Calculated properties

- trigonal CdMgZn2Se2S2 (P3m1, No. 156), periodic 4/4 multilayer: revPBE electron effective mass 0.14 m_0
- rock salt CaSe: SCAN electron effective mass 0.40 m_0
- InGa2AlAs2P2 (Pm), 2 + 2 superlattice: GGA-PBEsol electron effective mass 0.08 m_0
- monoclinic LaTaO4 (C2/c, No. 15): SCAN (remark: doubtful) electron effective mass 1.28 m_0
- monoclinic In2AlGaP2As2 (Pm, No. 6), periodic 1/1 multilayer: DFT-LDA electron effective mass 0.06 m_0
- monoclinic TiCl4 (P2/c, No. 13): vdW-DF-cx (remark: doubtful) electron effective mass 3.81 m_0
- trigonal In2Ga2SSe3 (P3m1, No. 156): PBE+D3(BJ) electron effective mass 0.10 m_0
- trigonal GdScO3 (P3m1, No. 156), periodic 1/1 multilayer: RPBE+U electron effective mass 0.98 m_0
- monoclinic In3AlAs2P2 (Cm, No. 8), periodic 2/2 multilayer: GGA-PBEsol electron effective mass 0.05 m_0
- trigonal LiScSeS (P3m1, No. 156), periodic 2/2 multilayer: GGA-PBEsol (remark: doubtful: differences from other cells or methods may come from unequal k-meshes, smearings or other settings) electron effective mass 1.14 m_0
- monoclinic PtAs2 (C2/c, No. 15): GGA-PBE (remark: doubtful: the k-points may have missed a band edge, or a crossing of bands) electron effective mass 0.28 m_0
- otavite (CdCO3) (R-3c): PW91 electron effective mass 0.59 m_0
- trigonal CdMgZn2S4 (P3m1, No. 156): DFT-LDA electron effective mass 0.17 m_0
- rhombohedral Sr2CuO2Br (R-3m, No. 166): PBE+D3(BJ) electron effective mass 0.98 m_0
- monoclinic InGaAl2O6 (Cm, No. 8), periodic 1/1 multilayer: GGA-PBEsol electron effective mass 0.30 m_0
- orthorhombic AgAuO (Cmme, No. 67): AM05 (remark: doubtful: it relaxed to a cell whose proportions differ from the given one's by over 8%) electron effective mass 0.45 m_0